Simulation summary

| Formula | Symmetry | System | Method | Remark | Result |
|---|---|---|---|---|---|
| HfZrO4 | Pc | Sc on Hf's site, polar orthorhombic phase, Hf and Zr in alternate (001) planes, charge +1, spin 1, about C1 symmetry, nucleus: O with 2 Zr at 2.06 to 2.14 Å and 1 Hf at 2.15 Å, 2.68 Å from the atom with the most spin | DD-PBE0 on HSE06 geometries | a lower, rearranged state exists | ¹⁷O isotropic hyperfine coupling constant -2.51 MHz; electron–nuclear dipolar coupling constant T for ¹⁷O (A∥ = A<sub>iso</sub> + 2T) -3.98 MHz; ¹⁷O quadrupolar coupling constant C<sub>Q</sub> 0.86 MHz; atomic spin population (Voronoi partitioning) 0.044 electrons |
| Ga1 Sb1 | - | O<sub>Sb</sub>, charge +1, C3v symmetry, local vibrational mode: the highest of 3, 2-fold degenerate | PBEsol at r2SCAN's lattice | - | harmonic vibrational frequency (64-site supercell, single k-point) 357 1/cm |
| amorphous In-Ga mixed oxide with a molar In-to-Ga ratio of 1:5 | - | In atom (bonded to 6 O; 2.77 Å from the defect) at interstitial H (charge +1; as a hydroxyl; nearest metals Ga at 2.4 Å, Ga at 2.5 Å, Ga at 2.6 Å, In at 2.8 Å and Ga at 2.8 Å) | HSE06 on r2SCAN geometries | such values missed their lab check, which had only other elements; a learned potential made the glass | ¹¹⁵In NMR quadrupolar coupling parameter C_Q -126 MHz |
| amorphous In-Zn mixed oxide with a molar In-to-Zn ratio of 5:1 | - | O atom (bonded to 4 In; 2.70 Å from the defect) at an O vacancy holding one H (charge +1; as H on metal; the missing O was bonded to 4 In; nearest metals In at 2.0 Å, In at 2.3 Å, In at 2.5 Å, In at 2.9 Å and Zn at 3.4 Å) | r²SCAN | not checked against measurements; a learned potential made the glass; without the cell's charged background, about 0.2 eV higher per unit of positive charge; with the core hole its sign may differ | O 1s binding energy shift in the initial-state approximation, relative to the O mean in the pristine film 0.23 eV; initial-state chemical shift of the O 1s XPS binding energy from the same atom's defect-free value 0.13 eV |
| a single Fe adatom on Cu(110) | - | - | RPBE | the same calculation in r2SCAN+rVV10 missed its lab check on barriers; the adatom is metastable, as it's lower once it enters or rearranges the surface | hopping diffusion barrier E<sub>hop</sub> along the next-easiest direction after the easiest 1.323 eV; activation energy for adatom exchange with a surface atom 0.324 eV |
| Ga1 N1 | - | (Fe<sub>Ga</sub>–Vac<sub>N</sub>) defect complex, lowest-energy configuration for each charge state | HSE06 | not checked against measurements | minimum principal component of the elastic dipole tensor, charge state +1, Fermi level at the valence band maximum (positive for expansion) -2.5 eV; middle principal elastic dipole moment at charge +1, Fermi level at VBM (sign convention: positive expands the crystal) 0.2 eV; highest principal component of the elastic dipole tensor, P<sub>max</sub> (charge state +1, Fermi level at the valence band maximum, positive for expansion of the host) 0.9 eV |
| reaction Sc(acac)3* → Sc(acac)2* + acac* on Al/Sc-terminated Al3Sc(111) precovered with 10.3 Sc per nm² | - | 2.03 nm² cell, acac: acetylacetonate | r2SCAN+rVV10//rev-vdW-DF2 | the same calculation in rev-vdW-DF2 missed its lab check on clean surfaces' barriers; the saddle has no imaginary mode on a rigid slab | transition-state level on the energy profile, with the gas-phase reactant as zero -11.68 eV |
| exchange reaction MoO<sub>2</sub>Cl<sub>2</sub>(g) + SiF<sub>4</sub>(g) → MoO<sub>2</sub>ClF(g) + SiClF<sub>3</sub>(g) | - | - | PW6B95-D3(BJ)//ωB97X-D3(BJ) | not checked against measurements | heat of reaction ΔH at 298 K 58.6 kJ/mol |
| amorphous In-Zn mixed oxide with a molar In-to-Zn ratio of 1:3 | - | O atom (bonded to 1 In and 3 Zn; 3.44 Å from the defect) at an O vacancy (charge 0; the missing O was bonded to 1 In and 3 Zn; nearest metals Zn at 1.8 Å, Zn at 1.9 Å, In at 2.2 Å, Zn at 2.8 Å and Zn at 3.4 Å) | HSE06 on r2SCAN geometries | such values missed their lab check; a learned potential made the glass | ¹⁷O C_Q 0.86 MHz |
| the reaction N2H4* → 2 NH2* on Ir(211) precovered with 12.8 F per nm² | - | 1.09 nm² cell | r2SCAN+rVV10//rev-vdW-DF2 | not checked against measurements; the layer rearranges into a higher form than its reference, and a lower one may exist | energy change of the surface reaction, each species adsorbed on its own -0.45 eV |
| Hf<sub>0.5</sub>Zr<sub>0.5</sub>O<sub>2</sub> (orthorhombic, (100) orientation) on Al<sub>2</sub>O<sub>3</sub> (amorphous) | - | O atom (bonded to 3 Al at 1.81 to 1.83 Å; 2.6 Å from the defect's centre; 2.3 Å into the amorphous Al2O3 from the interface) at an O vacancy (charge +2; at the interface) in a stack | r2SCAN ΔSCF on HSE06 geometries | atoms' shifts narrowly missed their lab check; one small model of the interface; the alloy is an ordered stand-in | ΔE<sub>B</sub>(O 1s) relative to the same atom in the defect-free system 0.82 eV |
| reaction Si2H6* → SiH3SiH2* + H* on Si-terminated IrSi(011) (axes b < a < c) precovered with 4.4 PF3 per nm² | - | 1.57 nm² surface supercell | r2SCAN+rVV10//rev-vdW-DF2 | the same calculation in rev-vdW-DF2 missed its lab check on clean surfaces' barriers; the saddle has no imaginary mode on a rigid slab | forward activation barrier from the adsorbed reactant 0.05 eV |
| reaction Co(Me-amd)2* → Co(CH3NC(CH2)NCH3)(Me-amd)* + H* on Si-terminated CoSi2(111) precovered with 8.1 H per nm² | - | 1.49 nm² cell, Me-amd: N,N'-dimethylacetamidinate | rev-vdW-DF2 | this method missed its lab check on clean surfaces' barriers; it may split as it lands; the layer has a lower arrangement that the search missed | forward activation barrier from the adsorbed reactant 1.42 eV |
| beta-Si<sub>3</sub>N<sub>4</sub> | - | Ir<sub>i</sub>, defect charge +2, electron spin 1/2, point symmetry close to C<sub>i</sub> | DD-PBE0 on HSE06 geometries | - | spin population summed over all Ir atoms 0.74 electrons; spin population summed over all N atoms 0.26 electrons; spin population summed over all Si atoms 0.00 electrons |
| Si(100)-(2×1), with one H on each dimer atom | - | reaction Si-H* + NiCp2 → Si-Ni(C5H5)* + CpH (ligand exchange on a hydrogen-ended surface), 1.18 nm² cell | transition-state theory on HSE06-D3(BJ)//r2SCAN+rVV10 | not checked against measurements; a spin crossing wasn't calculated; its electronic state is in doubt | log10 of the rate constant in s⁻¹ from the adsorbed state at 100 °C -3.7; log10 of the rate constant in s⁻¹ from the adsorbed state at 200 °C -0.3; log10 of the rate constant in s⁻¹ from the adsorbed state at 300 °C 1.9; log10 of the rate constant in s⁻¹ from the adsorbed state at 400 °C 3.5 |
| bixbyite In<sub>2</sub>O<sub>3</sub> | Ia-3 | Br<sub>O</sub>, total magnetic moment 1 μB for q = +2 and 0 μB for q = +1 | HSE06 | from an extrapolated curve; such values missed their lab check | structural relaxation energy of the q = +2 state from the atomic positions of the q = +1 state 0.93 eV; Huang–Rhys factor on the q = +2 potential energy surface, starting from the q = +1 structure 42 |